TaO2 [I41/a] was studied in rev-vdW-DF2 (remark: not checked against measurements), where its harmonic free energy of formation at 200 °C (from solid Ta and O2 gas at 1 bar) equals -2.442 eV/atom, its harmonic free energy of formation at 300 °C (from solid Ta and O2 gas at 1 bar) equals -2.380 eV/atom and its harmonic free energy of formation at 400 °C (from solid Ta and O2 gas at 1 bar) equals -2.319 eV/atom. Within ωB97X-D3(BJ), gaseous HfOI2 (name: diiodooxohafnium) is found to have a zero-point energy of 0.101 eV. Within rev-vdW-DF2, an ordered monolayer of the alkyne C20H38 (R-C≡CH → RCC* + ½ H2, R = octadecyl) on pristine (0001) facet of Ru (2-molecule cell, 4.54 molecules/nm²) is found to have a number of gauche bonds in the tails of 0 per cell, a mean number of bonds to the surface of 6 per molecule and a mean bond length from the molecule's C to the surface's Ru of 2.14 Å. Within r2SCAN+rVV10, the In2Se3 monolayer (α-In2Se3 type) (at -4% biaxial strain, uniform polarization reversal at fixed lattice, starting with the fourfold metal below and sixfold above, s is the path length over all atoms) (remark: not checked against measurements) is found to have an energy relative to the start at s = 0.39 Å of 4.2 meV per 5-atom cell, an energy relative to the start at s = 0.9 Å of 10.7 meV per 5-atom cell, an energy relative to the start at s = 1.31 Å of 1.7 meV per 5-atom cell, an energy relative to the start at s = 1.72 Å of -30.3 meV per 5-atom cell, an energy relative to the start at s = 2.18 Å of -78.8 meV per 5-atom cell and an energy relative to the start at s = 2.59 Å of -90.9 meV per 5-atom cell. An In atom (neighbours O at 2.07, 2.14, 2.18 and 2.25 Å; H at 1.83 Å; nearest metal Zn at 2.98 Å; 1.83 Å from the defect) at an O vacancy holding two H (charge +1; as two H on metals; the missing O was bonded to 2 In and 1 Zn; nearest metals Zn at 1.8 Å, In at 2.1 Å, In at 2.2 Å, In at 3.2 Å and In at 3.4 Å) in amorphous ternary oxide containing indium and zinc in a mole ratio of 1 to 1 was studied in DFT (r2SCAN) (remark: a learned potential made the glass; the structure isn't a minimum in HSE06; this method's Ga and In couplings were 30 to 70% too small in two measured radicals; the isotropic part lacks core polarization; this form is never the stable one in HSE06), where its isotropic ¹¹⁵In hyperfine coupling equals 35.7 MHz, its principal ¹¹⁵In hyperfine value (smallest in size) equals 29.5 MHz, its principal ¹¹⁵In hyperfine value (middle in size) equals 30.8 MHz and its principal ¹¹⁵In hyperfine value (largest in size) equals 46.9 MHz. the gas-phase ion-pair formation e⁻ + Se(NMe2) → Se⁻ + NMe2⁺ + e⁻ was studied in PBE0-D3(BJ)//ωB97X-D3(BJ) (remark: not checked against measurements; a ground state's spin is unsure; the ion is taken intact, though it has a lower isomer), where its thermochemical threshold energy at 0 K equals 9.20 eV. An O atom (bonded to 1 In, 1 Ga and 2 Zn; 2.72 Å from the defect) at an O vacancy holding two H (charge 0; as two H on metals; the missing O was bonded to 4 In; nearest metals In at 2.1 Å, In at 2.3 Å, In at 2.3 Å, In at 2.5 Å and Zn at 3.5 Å) in low-density amorphous InGaZnO4 (5.53 g/cm³) was studied in HSE06 on r2SCAN geometries (remark: such values missed their lab check; a learned potential made the glass; the structure isn't a minimum in HSE06), where its quadrupole coupling C_Q of ¹⁷O equals 3.57 MHz. A N-for-P substitution paired with a P-site vacancy in InP (charge +3, Cs symmetry, local vibrational mode: the highest of 3, mainly a stretch of In-N) was studied in DFT (r2SCAN), where its isotope shift of the harmonic wavenumber (¹⁵N in place of ¹⁴N at the defect's N) equals -16.0 cm-1. HF2⁻-mediated Si–N bond breaking in the Si(NH2)3-NHSiH3 cluster model of silicon nitride in water (3 additional explicit water molecules, 1 M etchant, associative pathway, not the lowest path found) was studied in ωB97M-V/SMD//B3LYP-D4 (remark: this method missed its lab check; ωB97M-V's Si-N barriers are far below those from measured etch rates), where its Gibbs energy barrier at 25 °C (largest rise from the reactants or any minimum reached first) equals 75.0 kJ/mol. Within hybrid DFT (HSE06), a vacancy of N in BN [F-43m] (charge +2, spin 1/2, about Td symmetry, nucleus: B with 4 N at 1.54 to 1.61 Å, 2.39 Å from the atom with the most spin, mean of 12 alike) is found to have a quadrupole coupling eQVzz/h of ¹¹B of 0.77 MHz, a field-gradient asymmetry η of 0.22, a net spin on the atom (in its Voronoi cell) of 0.005 electrons, a net s spin on the atom (in its PAW sphere) of 0.001 electrons and a net p spin on the atom (in its PAW sphere) of 0.003 electrons. *CH3N(C)CHCN(CH)CH3 → *CH3N(C)CHCN(C)CH3 + *H over Co(0001) was studied in harmonic transition-state theory on RPBE//rev-vdW-DF2, where its log10 of the forward rate constant in s⁻¹ (200 °C) equals 11.2, its log10 of the forward rate constant in s⁻¹ (300 °C) equals 11.6, its log10 of the forward rate constant in s⁻¹ (400 °C) equals 11.9 and its log10 of the backward rate constant in s⁻¹ (300 °C, per site at unit coverages) equals 8.1. the Σ11 (332)[1-10] symmetric tilt grain boundary in CsCl-type RuAl was studied in DFT (PBEsol) (remark: not checked against measurements), where its work of separation equals 4.70 J/m². a system of two uncharged Tl atoms in free space (lowest electronic state found, interaction energy divided by the bare nuclear Coulomb repulsion) was studied in scalar-relativistic r2SCAN (remark: not checked against measurements; lacks spin-orbit coupling, which matters here), where its screening function (1.2 Å apart) equals 0.00225, its screening function (1.3 Å apart) equals 0.00160, its screening function (1.4 Å apart) equals 0.00113, its screening function (1.5 Å apart) equals 0.000785, its screening function (1.6 Å apart) equals 0.000544 and its screening function (1.8 Å apart) equals 0.000251. Within DFT (r2SCAN), an O atom (bonded to 2 In and 1 Ga; 3.78 Å from the defect) at an O vacancy holding two H (charge 0; as two H on metals; the missing O was bonded to 2 In and 1 Ga; nearest metals Ga at 1.9 Å, In at 2.1 Å, In at 2.2 Å, Ga at 3.6 Å and In at 3.7 Å) in amorphous ternary oxide containing indium and gallium in a mole ratio of 1 to 1 (remark: such values missed their lab check; a learned potential made the glass; the sign means little, as η is near 1) is found to have a quadrupole coupling C_Q of ¹⁷O of 2.43 MHz and a field-gradient asymmetry η of 0.96. Within DFT (r2SCAN), interstitial H in amorphous In-Zn oxide (In:Zn = 1:3) (charge +1, as a hydroxyl whose O is bonded to Zn at 2.04 Å, Zn at 2.07 Å, In at 2.31 Å, with the next O 1.64 Å from H) (remark: a learned potential made the glass; this method's wavenumbers just missed their lab check) is found to have a harmonic O-H stretch wavenumber of 2940 cm-1, a O-H bond length of 1.005 Å and a Bader charge of H of 0.61 e. Within DFT-LDA, wurtzite Al0.67Sc0.33N with O on 12.5% of the anion sites and compensating vacancies on 4.17% of the cation sites (stress-free, one quasi-random Al30Sc16N42O6 cell, lowest unconstrained path found for polarization reversal in 48 formula units) (remark: not checked against measurements) is found to have a switching barrier of 64.5 meV per formula unit.